NiSc3Ge3 [C2/m] by r²SCAN → R(450 nm) 43 %, R(550 nm) 44 %, R(633 nm) 45 %, R(650 nm) 45 %
AgAu2Bi2 [P4/mbm] by r²SCAN → R(450 nm) 63 %, R(550 nm) 68 %, R(633 nm) 67 %, R(650 nm) 67 %
Zr3YN4 [Pm-3m] by r²SCAN → R(450 nm) 12 %, R(550 nm) 90 %, R(633 nm) 93 %, R(650 nm) 94 %
Ga2ZnAuBa [I-4m2] by r²SCAN → R(450 nm) 48 %, R(550 nm) 63 %, R(633 nm) 57 %, R(650 nm) 56 %
Ga2AuY2 [C2/m] by r²SCAN → R(450 nm) 40 %, R(550 nm) 45 %, R(633 nm) 53 %, R(650 nm) 54 %
NbSnSe2 [P-6m2] by r²SCAN → R(450 nm) 43 %, R(550 nm) 39 %, R(633 nm) 46 %, R(650 nm) 48 %
Ag6LaCa5 [Cmmm] by r²SCAN → R(450 nm) 54 %, R(550 nm) 58 %, R(633 nm) 48 %, R(650 nm) 45 %
PtIrRh4Ni2 [P4/mmm] by r²SCAN → R(450 nm) 73 %, R(550 nm) 78 %, R(633 nm) 77 %, R(650 nm) 77 %
In4Mg3Sr2 [Cmce] by r²SCAN → R(450 nm) 63 %, R(550 nm) 66 %, R(633 nm) 69 %, R(650 nm) 70 %
Sn2AgPtLa [P4/nmm] by r²SCAN → R(450 nm) 45 %, R(550 nm) 49 %, R(633 nm) 48 %, R(650 nm) 48 %
CuAgSe2 [C2/m] by r²SCAN → R(450 nm) 46 %, R(550 nm) 50 %, R(633 nm) 55 %, R(650 nm) 56 %
Pt2FeTa [P4/mmm] by r²SCAN → R(450 nm) 55 %, R(550 nm) 57 %, R(633 nm) 58 %, R(650 nm) 59 %